Computed values

According to RPBE//rev-vdW-DF2, Mo((CH3)3CN)2(N(CH3)2)2 adsorbed on Mo(110) precovered with 5.7 CH3 per nm² (simulation cell of 1.75 nm² in the surface plane) (remark: the same calculation in rev-vdW-DF2 missed its lab check on clean surfaces) has an adsorption energy E_ads (negative = bound) of 0.57 eV.
At the optB88-vdW//rev-vdW-DF2 level, HiPr-amd adsorbed on Al/Cu-terminated η2-CuAl(001) (axes b < c < a) (HiPr-amd: N,N'-diisopropylacetamidine) (remark: the same calculation in rev-vdW-DF2 missed its lab check) shows an adsorption energy E_ads (negative = bound) of -2.20 eV and an E_form (ref. CH4(g), NH3(g), H2(g)) of 4.43 eV.